Calculated properties

crystal & symmetry & functional & remark & energy of mixing from Ti4Fe2As3 and Zr4Fe2As3 in the Amm2 structure [meV/atom] \\
\hline
As3Fe2Ti2Zr2 & Amm2, No. 38 & PBEsol & doubtful: the cell and its end members may not have kept one structure & -34.65 \\